## short-circuited thin-film capacitor of (001)-oriented P4mm BaTiO3 contacted by the SrO planes of two SrRuO3(001) electrodes, 17 cation planes thick, ending in TiO2, cubic perovskite SrRuO3 strained to fit the film, abrupt single-domain model, with Al in place of all the outermost cations at its top interface, polarized toward the top interface, reached by spontaneous reversal from the opposite polarity, at the interface that the polarization points away from
r2SCAN+rVV10 results
remark: not checked against measurements
surface density of contacts between the film's Ti and the electrode's Sr: 25.4 per nm²
shortest contact distance between film Ti and electrode Sr atoms: 3.40 Å
average contact length d_avg from titanium in the film to strontium in the electrode: 3.40 Å
surface density of contacts between the film's Ba and the electrode's Sr: 6.4 per nm²
shortest contact distance between film Ba and electrode Sr atoms: 3.91 Å
average contact length d_avg from barium in the film to strontium in the electrode: 3.91 Å

## short-circuited thin-film capacitor of (001)-oriented P4mm PbTiO3 contacted by the SrO planes of two SrRuO3(001) electrodes, 17 cation planes thick, ending in TiO2, cubic perovskite SrRuO3 strained to fit the film, abrupt single-domain model, with Al in place of all the outermost cations at its top interface, polarized toward the top interface, reached by spontaneous reversal from the opposite polarity, at the interface that the polarization points away from
r2SCAN+rVV10 results
remark: not checked against measurements; the film reconstructed here
surface density of contacts between the film's Ti and the electrode's Sr: 26.6 per nm²
shortest contact distance between film Ti and electrode Sr atoms: 3.37 Å
average contact length d_avg from titanium in the film to strontium in the electrode: 3.37 Å